Simulation summary

HSE run on CuInHfO4 [Pmc21], substitutional Zr impurity at the Hf site, 1 out of 4 finished: density of states within about 0.4 eV of the Fermi energy = 0.116 states/eV per atom
GGA-PBEsol run on Fe5Co2Ni [I4/mmm], neutral Ni on the Fe site (next to 8 Fe), 32 atoms per supercell finished: average outward relaxation of the first-neighbor shell around the defect = 0.008 angstrom, largest atomic shift in the host crystal = 0.014 angstrom
SCAN+rVV10 run on Zr2TiPd2Ni2As4 [P1] finished: theoretical E_LUMO − E_HOMO = 0.000 eV
EV93 run on HfPdSi2 [Pmc21], (010) surface plane, 13.9 Å slab finished: theoretical bandgap = 0.00 eV